First-principles data

compound & space group & case & method & remark & result \\
\hline
CaGa4O7 & C2/c & Se_O defect (site 1 of 4), 1-in-14 replacement & GW (G0W0 from r2SCAN) & - & theoretical widest gap near the Fermi level 3.335 eV; theoretical gap between filled and empty levels 3.335 eV \\
M-type GdTaO4 & C2/c & Na_Gd defect, 1-in-4 replacement & GGA-PBEsol & - & substitution energy 9.31 eV \\
Ca2Cu4GeAs3 & P-4m2 & - & HSE & - & volume 17.7 Å³ per atom \\
Al2S3 & I41md & neutral S vacancy (2-fold site), 40-atom cell, S-rich & DFT-LDA & doubtful: it includes the strain energy of another functional's geometry & formation energy 3.29 eV \\
Zr3Fe & P4/mmm & Zn_Fe defect, 1-in-8 replacement & r²SCAN & doubtful & substitution energy -0.61 eV \\
MgCdTi2N4 & Pc & - & PET-OMat-S+D3(BJ) (machine-learned potential) & - & shear modulus (Hill average) 50.92 GPa; Young's modulus (Hill average) 136.8 GPa; highest zone-centre vibration of the computed cell 776.2 cm⁻¹; Poisson's ratio (Hill average) 0.343; longitudinal speed of sound in a polycrystal 6.820 km/s; transverse speed of sound in a polycrystal 3.335 km/s \\
Au5Cu & - & (100) slab, thickness of about 10 Å, with substitution of the outermost Au by Pd & WC & - & work function 4.93 eV \\
BaLaAu2Zn2 & P-3m1 & Ga_Zn defect, doped with 12.5% gallium & r²SCAN & doubtful: differences from other cells or methods may come from unequal k-meshes, smearings or other settings & change in volume per atom 0.466 % \\